optB88-vdW predicts that Ca2SnPb3Te6 [C2] (remark: doubtful: it includes the strain energy of another functional's geometry) has an E_mix (ref. CaPb2Te3 and CaSn2Te3, both Immm) of 0.770 meV/atom.